initially bare hexagonal La2O3(0001) after adsorption of 11.6 HBr per nm², A = 1.20 nm² per surface cell / r2SCAN+rVV10 (remark: a rebuilt layer, which a real surface needn't reach; from a provisional projection) / mean ICOHP of the intact back bonds to O before the modification (surface La bonded to 2 Br of the added atoms) -3.48 eV / mean ICOHP of the intact back bonds to O after the modification (surface La bonded to 2 Br of the added atoms) -3.73 eV
rearranged, initially bare monoclinic ZrO2(001) surface at an adsorbed HF coverage of 11.2 nm⁻², A = 1.07 nm² per surface cell / r2SCAN+rVV10 (remark: a rebuilt layer, which a real surface needn't reach; from a provisional projection) / mean ICOHP of the intact back bonds to O before the modification (surface Zr bonded to 2 F of the added atoms) -4.56 eV / mean ICOHP of the intact back bonds to O after the modification (surface Zr bonded to 2 F of the added atoms) -3.71 eV